First-principles data

At the HSE06-D3(BJ)//r2SCAN+rVV10 level, the reaction N-SiH(NMe2)2* + N → N-Si(NMe2)2* + NH (hydrogen abstraction by a radical; following N-H* + SiH(NMe2)3 → N-SiH(NMe2)2* + HNMe2; the grafted Si is bonded to one NH of the surface) on β-Si3N4(0001) surface with 6.0 NH2/nm² and 6.0 NH/nm² (1.50 nm² cell) shows a calculated gap of the thin slab with its surface states (before the step) of 4.17 eV, a highest occupied level of the slab (before the step, relative to vacuum) of -5.00 eV, a lowest unoccupied level of the slab (before the step, relative to vacuum) of -0.83 eV, a calculated gap of the thin slab with its surface states (at the transition state) of 2.15 eV, a calculated gap of the thin slab with its surface states (after the step, with any gaseous product gone) of 2.71 eV and a highest occupied level of the slab (after the step, with any gaseous product gone, relative to vacuum) of -4.31 eV.

According to HSE06-D3(BJ)//r2SCAN+rVV10, the etch step (*Ge)(*Si)(*SiF)GeF + HF(g) → (*Ge)(*Si)GeF2 + *SiHF (HF breaking the Ge-Si dimer bond) on Si0.5Ge0.5(100)-2×1 with one F saturating the dangling bond of each dimer atom (at the Ge that starts bonded to F at 1.75, Si at 2.40, Si at 2.47 and Ge at 2.44 Å, whose 2.47 Å bond breaks, 1.22 nm² cell) (remark: its k-points omit Γ, so the gap may be too wide; one random arrangement of the alloy) has a calculated gap of the thin slab with its surface states (before the step) of 1.82 eV, a highest occupied level of the slab (before the step, relative to vacuum) of -7.38 eV, a lowest unoccupied level of the slab (before the step, relative to vacuum) of -5.55 eV, a calculated gap of the thin slab with its surface states (at the transition state) of 1.80 eV and a calculated gap of the thin slab with its surface states (with the products adsorbed) of 1.93 eV.